Computed values

r²SCAN predicts that a substitutional Re impurity at the Nb site in ferroelectric LiNbO3 (R3c, No. 161) (remark: the spin is unsure) has a Re site-projected magnetic moment inside the PAW augmentation sphere, defect charge -1 of 2.23 μB.
r²SCAN predicts that a substitutional Re impurity at the Ti site in rutile TiO2 (P42/mnm, No. 136) (remark: the spin is unsure) has a Re site-projected magnetic moment inside the PAW augmentation sphere, defect charge +1 of 1.52 μB, a Re site-projected magnetic moment inside the PAW augmentation sphere, defect charge 0 of 2.23 μB and a Re site-projected magnetic moment inside the PAW augmentation sphere, defect charge -1 of 1.59 μB.